Simulation summary

RPBE predicts that a single Mo adatom at a B step (with a triangular microfacet) of fcc Co(111) (remark: the adatom is metastable, as it's lower once it enters or rearranges the surface; functionals disagree on its spin) has a distance to the nearest Co atom (at the step's foot) of 2.38 Å, a Bader charge (at the step's foot) of 0.38 e and a magnitude of its Hirshfeld spin moment (at the step's foot) of 1.07 μB.